compound & symmetry & case & theory & vertical distance above the unrelaxed terrace plane [Å] & shortest Ga-Cu interatomic distance [Å] \\
\hline
copper & Fm-3m & gallium as a solute on the (111) face, unreconstructed vicinal (332) surface, close-packed B-type steps (triangular microfacet), terrace width 11.7 Å, Ga adatom in an fcc hollow site on the terrace, one per 7.6 Å of step length & PBEsol & 1.87 & 2.43 \\